crystal & space group & system & method & remark & enthalpy relative to the Fddd structure [meV/atom] \\
\hline
CoIn2 & P6222 & at 7.5 GPa & r²SCAN+SOC & doubtful: it includes the strain energy of another functional's geometry & 8.660 \\